Computed values

crystal & system & functional & remark & lower bound of log10 of the TiN(100)-to-HfO$_{2}$ uptake-rate ratio at 250 °C & lower bound of log10 of the TiN(100)-to-HfO$_{2}$ uptake-rate ratio at 400 °C & lower bound of log10 of the TiN(100)-to-HfO$_{2}$ uptake-rate ratio at 550 °C & upper bound on log10(r_TiN(100)/r_HfO$_{2}$) at 250 °C & upper bound on log10(r_TiN(100)/r_HfO$_{2}$) at 400 °C & upper bound on log10(r_TiN(100)/r_HfO$_{2}$) at 550 °C \\
\hline
TiN(100) (bare) versus OH-terminated a-HfO$_{2}$ at 6.7 per nm² & initial uptake of MoO2Cl2 after the inhibitor butanal (100 Pa; a full layer wherever it stays), precursor at 10 Pa & transition-state theory on optB88-vdW//r2SCAN+rVV10 (no better than guessing on published processes) & r2SCAN+rVV10 missed its lab check on sticking probabilities; first steps on ideal surfaces, not a film's selectivity; one patch of a glass that a learned potential made; the limits are for a further step that takes 1 s or no time; this approach missed its lab check on selectivity; uptake on HfO2 is rough; uptake on TiN(100) is rough & -10.1 & -9.1 & -10.2 & -8.1 & -7.3 & -6.6 \\